Calculated properties

Ir7Rh2 (10-10) (P-31m), 8.1 Å thick by HSE06 → calculated band gap 0.0 eV
TaMoS2Se2 (Pmc21) by SG4 → calculated band gap 0.0 eV
Ca2RuZn6 (0001) (P-3m1), 5.8 Å thick by HISS → calculated band gap 0.0 eV
Cd3S2O (Cc) by r²SCAN → calculated band gap 1.0 eV
BaMgAsH (11-20) (P3m1), 9.0 Å thick by HISS → calculated band gap 2.6 eV
TiPdAu2 (100) (Pmmn), 9.4 Å thick by PBEsol+DMFT → calculated band gap 0.0 eV
BaY3Ru (Pmma), (001) surface, 13.3 Å film by HSE06 → calculated band gap 0.0 eV
Sr2ScSbO6, (010)-oriented film, thickness ≈ 11 Å, Se substituted for the outermost O by r²SCAN → calculated band gap 1.0 eV
PdNiCu2 (11-20) (R-3m), 3.9 Å thick by HSE06 → calculated band gap 0.0 eV
Bi2Sb2S3Te3 (P2/m), 2D form, 2L by r²SCAN+D4 → calculated band gap 0.3 eV
MgO (P63mc) by HISS → calculated band gap 6.3 eV [lab value: MgO (phase not stated): band gap = 7.8 eV (bulk value, approximate)]
CaSrZnBi2 (Cmc21) by PBEsol+D3(BJ) → calculated band gap 0.0 eV
Sc2NiIn (P4/mmm) by HSE06 → calculated band gap 0.0 eV
EuZn2Sn2 (100) (P4/nmm), 9.1 Å thick by HISS → calculated band gap 0.0 eV
K2IrBr6 (C2/m), (001) surface, 11.9 Å film by r²SCAN → calculated band gap 0.0 eV
Ca2MnBiO6 (010) (C2/m), 8.3 Å thick by PBEsol (remark: not the ground state) → calculated band gap 0.0 eV